Simulation summary

At the r²SCAN level, tetragonal FeLaP2 (P4/nmm) shows an average QTAIM atomic volume of La of 20.9 Å^3, an average QTAIM atomic volume of Fe of 11.5 Å^3 and an average QTAIM atomic volume of P of 21.4 Å^3.
At the r²SCAN level, orthorhombic Re4PrSi2 (Cmmm) shows an average QTAIM atomic volume of Pr of 19.3 Å^3, an average QTAIM atomic volume of Re of 16.8 Å^3 and an average QTAIM atomic volume of Si of 17.0 Å^3.
At the r²SCAN level, monoclinic CdAg4Ge2S7 (Cc) shows an average QTAIM atomic volume of Ag of 21.9 Å^3, an average QTAIM atomic volume of Cd of 20.4 Å^3, an average QTAIM atomic volume of Ge of 13.2 Å^3 and an average QTAIM atomic volume of S of 26.1 Å^3.
According to r²SCAN, orthorhombic Al4Ga3Zn (Imm2) has an average QTAIM atomic volume of Zn of 18.5 Å^3, an average QTAIM atomic volume of Ga of 20.6 Å^3 and an average QTAIM atomic volume of Al of 14.1 Å^3.
At the r2SCAN+U level, tetragonal AlCoCuO4 (P4_122) shows an average QTAIM atomic volume of Cu of 7.7 Å^3, an average QTAIM atomic volume of Co of 10.7 Å^3, an average QTAIM atomic volume of Al of 3.2 Å^3 and an average QTAIM atomic volume of O of 11.7 Å^3.
According to r2SCAN+U, monoclinic V4O7F5 (C2) has an average QTAIM atomic volume of V of 6.5 Å^3, an average QTAIM atomic volume of O of 14.1 Å^3 and an average QTAIM atomic volume of F of 13.3 Å^3.
At the r²SCAN level, orthorhombic Pt5IrZr2 (Pbam) shows an average QTAIM atomic volume of Zr of 11.4 Å^3, an average QTAIM atomic volume of Ir of 17.5 Å^3 and an average QTAIM atomic volume of Pt of 17.7 Å^3.
At the r2SCAN+rVV10 level, Ba2ZnBi2 (Ibam) shows an average QTAIM atomic volume of Ba of 31.3 Å^3, an average QTAIM atomic volume of Zn of 18.2 Å^3 and an average QTAIM atomic volume of Bi of 52.6 Å^3.
At the r²SCAN level, orthorhombic IrCo5Fe6 (Immm) shows an average QTAIM atomic volume of Fe of 10.7 Å^3, an average QTAIM atomic volume of Co of 11.9 Å^3 and an average QTAIM atomic volume of Ir of 18.4 Å^3.
At the r²SCAN level, triclinic FeLaN3 (P-1) shows an average QTAIM atomic volume of La of 19.1 Å^3, an average QTAIM atomic volume of Fe of 10.4 Å^3 and an average QTAIM atomic volume of N of 12.2 Å^3.
According to r²SCAN, tetragonal CuPd9Sc2 (P4/mmm) has an average QTAIM atomic volume of Sc of 9.8 Å^3, an average QTAIM atomic volume of Pd of 16.8 Å^3 and an average QTAIM atomic volume of Cu of 11.6 Å^3.
According to r²SCAN, hexagonal VNb3S6 (P6_322) has an average QTAIM atomic volume of Nb of 13.2 Å^3, an average QTAIM atomic volume of V of 9.9 Å^3 and an average QTAIM atomic volume of S of 21.4 Å^3.
At the r2SCAN+rVV10 level, monoclinic Hg7Ag2P8I6 (C2/m) shows an average QTAIM atomic volume of Ag of 19.5 Å^3, an average QTAIM atomic volume of Hg of 24.4 Å^3, an average QTAIM atomic volume of P of 19.7 Å^3 and an average QTAIM atomic volume of I of 38.2 Å^3.
According to r2SCAN+U, Sr2LaMn3O9 (C2/c) has an average QTAIM atomic volume of Sr of 14.9 Å^3, an average QTAIM atomic volume of La of 16.9 Å^3, an average QTAIM atomic volume of Mn of 6.8 Å^3 and an average QTAIM atomic volume of O of 11.5 Å^3.
At the r2SCAN+U level, monoclinic Cu2AgF5 (P2_1/m) shows an average QTAIM atomic volume of Ag of 17.2 Å^3, an average QTAIM atomic volume of Cu of 9.1 Å^3 and an average QTAIM atomic volume of F of 13.0 Å^3.
According to r²SCAN, orthorhombic In2HfSc5 (Pbam) has an average QTAIM atomic volume of Sc of 15.6 Å^3, an average QTAIM atomic volume of Hf of 30.6 Å^3 and an average QTAIM atomic volume of In of 37.3 Å^3.